First-principles data

Compound, Symmetry, Theory, Result
Cs2MnVBr6, Fm-3m, r2SCAN+U+rVV10, DOS effective mass md* of the conduction band 0.89 m_e; Nc at 300 K 2.1e+19 cm⁻³; energy separation to the next conduction band of the same spin 1.17 eV; energy separation to the opposite-spin conduction band minimum 0.85 eV; mh* 4.0 m_e; hole density-of-states effective mass 9.0 m_e
La3Rh4Ga2Si2, #71, r2SCAN, bulk modulus B 113 GPa
K6NpO6, #148, r2SCAN, Np–O nearest-neighbor distance 2.10 angstrom; K–O nearest-neighbor distance 2.62 angstrom
Y2ScTe4, #12, r2SCAN+rVV10, ⟨q_Bader⟩(Y) 1.79 e; ⟨q_Bader⟩(Sc) 1.55 e; ⟨q_Bader⟩(Te) -1.28 e
VCrGaN, P-3m1, r2SCAN, bulk modulus B 149 GPa
Bi4V2O11, #8, r2SCAN, electron mass 10° off the [101] direction 1.9 m_e; electron mass 10° off the [10−1] direction 3.1 m_e; effective electron mass in the b direction 5.0 m_e
Ba4P2S, #227, r2SCAN+rVV10, bulk modulus B 30 GPa
SmCoH6, #166, r2SCAN, energy spacing of the two uppermost valence bands 0.00 eV
Ca3Pt8Ge, R3m, r2SCAN, position of the reflectivity dip 740 nm; reflectance R(λ_dip) 53 %
CoPd3Zn4, #123, r2SCAN, average volume per atom 13.5 Å3/atom
stannite CuZn2GaSe4, #121, r2SCAN, bulk modulus B 67 GPa
V6WCr, #65, r2SCAN, V–Cr nearest-neighbor distance 2.56 angstrom; V–V nearest-neighbor distance 2.57 angstrom; V–W nearest-neighbor distance 2.60 angstrom
Li6Sr3Nb2O11, Pmma, r2SCAN, "a-axis hole effective mass 1.3 m_e; c-axis hole mass mh,c 4.7 m_e"
Fe2Ge3, #167, r2SCAN, Fermi-level density of states 0.70 per eV per atom
CsLi2(SH)3, #11, r2SCAN, DOS effective mass md* of the conduction band 1.3 m_e; Nc at 300 K 3.5e+19 cm⁻³; energy separation to the next conduction band 0.20 eV; mh* 4.3 m_e; hole density-of-states effective mass 6.5 m_e; effective density of states in the valence band at 300 K 4.1e+20 cm⁻³
CoNiZn2, #139, r2SCAN, "real dielectric function ε1(633 nm) -8.2; optical dielectric constant (imaginary part, 633 nm) 19"
Y2NiSb2, #194, r2SCAN, "real dielectric function ε1(633 nm) 8.5; optical dielectric constant (imaginary part, 633 nm) 16"
LaGa2Bi, #123, r2SCAN+rVV10, "real dielectric function ε1(633 nm) -21; optical dielectric constant (imaginary part, 633 nm) 22"
YSc2Mg6, P6/mmm, r2SCAN, electric field gradient Vzz at Mg 1.31 ×10²¹ V/m²; EFG asymmetry parameter η at the Mg site 0.01; unsigned quadrupole coupling constant (QCC) of Mg 6.32 MHz; highest Mg NQR frequency 1.90 MHz
SrCrRuP2, #119, r2SCAN, single-crystal elastic constant C11 180 GPa; single-crystal elastic constant C12 51.0 GPa; single-crystal elastic constant C13 54.0 GPa; single-crystal elastic constant C33 90.9 GPa; single-crystal elastic constant C44 35.8 GPa; single-crystal elastic constant C66 76.3 GPa
BaScB12, #225, r2SCAN, Fermi-level density of states 0.10 per eV per atom
Ba2CuTaS6, #164, r2SCAN, resistivity–mean free path product along the worst axis 141 ×10⁻¹⁶ Ω m²
RbGdCdS3, #63, r2SCAN+rVV10, electron effective mass me* along the c direction 11 m_e; conduction-band effective mass along a 17 m_e
Fr2NaVF6, C2/m, r2SCAN+U, mean Bader atomic volume of francium 36.3 Å^3; mean Bader atomic volume of sodium 8.2 Å^3; mean Bader atomic volume of vanadium 7.7 Å^3; mean Bader atomic volume of fluorine 15.2 Å^3